DFT (r2SCAN) predicts that an O vacancy near the Al₂O₃/cation-terminated In₀.₅Ga₀.₅As(001) interface (0.8 Å into the amorphous Al2O3 from interface 2, the lower cation-terminated (001) face of In0.5Ga0.5As against Al2O3, at a site bonded to 1 Al + 1 Ga + 1 In) (remark: one site in one model; one charge is only metastable; includes a wider rearrangement of the stack; a lower structure may be missing; the same calculation in HSE06 missed its lab check) has a (+2/0) charge transition level above the VBM of In₀.₅Ga₀.₅As of -0.20 eV.